At the r²SCAN level, NpTaO$_{4}$ (#15) shows a theoretical energy band gap of 1.1 eV. According to HSE06, LiBiSi$_{2}$O$_{6}$ (#15) has a theoretical energy band gap of 4.7 eV. According to HSE06, AgHg$_{2}$GaSe$_{4}$ (#121) has a theoretical energy band gap of 0.6 eV. At the HSE06+D3 level, palladium phosphide sulfide (#1) (nonmagnetic calculation) shows a theoretical energy band gap of 0.3 eV. Experimentally, PdPS (Pbcn) has a band gap of 1.4 eV (single crystal, 300 to 450 K, thermal gap, twice the activation energy, resistivity vs temperature). At the r2SCANh level, Ag$_{16}$Hg$_{7}$RuSi$_{8}$O$_{32}$ (#1) shows a theoretical energy band gap of 0.0 eV. According to r2SCAN+rVV10, SD-Li$_{2}$PO$_{2}$N has a theoretical energy band gap of 6.5 eV. According to evGW0, Ba$_{5}$Sb$_{2}$O$_{2}$ (#123) has a theoretical energy band gap of 1.4 eV. According to r²SCAN, BaSr$_{2}$(PO$_{4}$)$_{2}$ (#166) has a theoretical energy band gap of 6.4 eV.